Computed values

GaAlO3(0001) (#155), top layer Ga, then 3 O and, on the other side, top layer Al, then 3 O / r²SCAN / average surface formation energy: 1.52 J/m^2 / offset of occupied surface levels above the VB edge: 0.20 eV / surface LUMO depth below the bulk conduction band minimum: 0.37 eV / isotropic part of the mean tensile surface stress: -3.5 N/m